Q: What does HSE06-D3(BJ) on r2SCAN+rVV10 geometries give for a parallel CdCl$_{2}$ on HfSe$_{2}$ bilayer at the 50% point between AbC AbC and AbC BcA stacking (sites labeled bottom to top, uppercase for anions and lowercase for cations, strained to the same lattice parameter) (remark: not checked against measurements)?
A: The electrostatic potential jump from the vacuum below to the vacuum above is 43.8 mV.

Q: What does RPBE//r2SCAN+rVV10 give for a neutral Ca atom on In's site in 2×2 In adatom structure of clean InN(0001) (in-plane supercell area 1.30 nm²) (remark: r2SCAN+rVV10 missed its lab check; includes a rearrangement of the surface; its electronic state is in doubt; the polar slab has an unscreened field; the reference's carrier lies at the surface, so it depends on that one's depth)?
A: The energy of the substituent replacing an adatom relative to layer 5 (negative if favourable) is 1.27 eV, the segregation energy to an adatom-bearing site of the outermost atomic layer from the fifth (negative values favor segregation) is -0.67 eV, the segregation energy from the fifth atomic plane to a 3-fold site in the topmost plane (negative means favourable) is -0.83 eV and the fifth-to-third atomic layer segregation energy ΔE$_{seg}$ (negative when energetically favored) is -0.12 eV.

Task: estimate the B2GP-PLYP-D3(BJ)//ωB97X-D3(BJ) result for the gas-phase dissociative ionization e⁻ + Hf(NMe2)3(OSiH3) → Hf(NMe2)3 + SiH3O⁺ (rearranged) + 2 e⁻ (remark: not checked against measurements).
Answer: E$_{th}$ (thermochemical, 0 K) 12.42 eV

Task: estimate the r2SCAN+rVV10 result for CF$_{4}$ on Si(111) whose top Si atoms each carry one Cl (molecular adsorbate, areal density 0.87 nm⁻²).
Answer: deformation energy of the surface 0.00 eV, adsorbate deformation energy 0.00 eV, interaction energy of adsorbate and substrate frozen in their adsorbed geometries -0.16 eV, non-local dispersion part of the adsorption energy -0.11 eV, change in zero-point vibrational energy on adsorption 0.01 eV and highest harmonic wavenumber of the adsorbate 1240 cm^-1